Calculated properties

Task: estimate the r²SCAN result for NbTaC<sub>2</sub> (Ama2).
Answer: DOS near E<sub>F</sub> (about ±0.4 eV) 0.703 states/eV per atom

Task: estimate the revTPSS result for Mo<sub>3</sub>W<sub>4</sub>N<sub>7</sub> (P-6m2) (P-6m2 order with 7% unlike pairs).
Answer: DOS near E<sub>F</sub> (about ±0.4 eV) 0.545 states/eV per atom

Task: estimate the GGA-PBE result for TaNb<sub>2</sub>GeO<sub>8</sub> (Pmm2).
Answer: DOS near E<sub>F</sub> (about ±0.4 eV) 0.354 states/eV per atom

Q: What does PBE+U give for Li2MnF6 (P-421m)?
A: The DOS near E<sub>F</sub> (about ±0.4 eV) is 0.306 states/eV per atom, the spin polarization around the Fermi energy is 87.78 % and the highest spin moment of any atom is 3.290 μ_B.

Task: estimate the GGA-PBEsol result for NbSi<sub>5</sub>C<sub>6</sub> (P3m1) (-1.6% biaxial strain in the (0001) plane).
Answer: DOS near E<sub>F</sub> (about ±0.4 eV) 0.205 states/eV per atom, elastic strain energy 10.45 meV per atom and ⟨σ<sub>∥</sub>⟩ (tension positive) -9.014 GPa

Q: What does LDA give for W<sub>2</sub>Nb<sub>2</sub>S<sub>7</sub>Se (P3m1) (+3% uniaxial strain along [1-100], other dimensions held) (remark: doubtful)?
A: The DOS near E<sub>F</sub> (about ±0.4 eV) is 0.359 states/eV per atom.

Task: estimate the GGA-PBE result for Sn<sub>2</sub>NiFe (P6/mmm).
Answer: DOS near E<sub>F</sub> (about ±0.4 eV) 0.715 states/eV per atom, spin polarization around the Fermi energy -17.75 % and highest spin moment of any atom 1.844 μ_B

Task: estimate the r²SCAN result for Co<sub>2</sub>Mo (P6<sub>3</sub>/mmc) (on the lattice of TaCo2).
Answer: DOS near E<sub>F</sub> (about ±0.4 eV) 1.029 states/eV per atom, spin polarization around the Fermi energy -35.41 % and highest spin moment of any atom 1.760 μ_B